DFT results

Formula & System & Method & Remark & Adsorption energy E$_{ads}$ prior to reaction, with negative values for exothermic adsorption [eV] & Energy of the adsorbed product state with respect to the separated reactants [eV] & Energy change of reaction at infinite separation of reactants and products, using the lowest-energy form of the surface found [eV] \\
\hline
fluorinated (10$\bar{1}$0) facet of wurtzite-phase ZnO carrying 11.9 F per square nanometre & ligand transfer F* + SOCl2 → Cl* + SOFCl, which hands Cl to a top Zn atom (originally bonded to 4 F and 1 O), 1.34 nm² supercell & RPBE//r2SCAN+rVV10 & not checked against measurements; the surface is metastable, as it has a lower form & 0.69 & 1.42 & -0.36 \\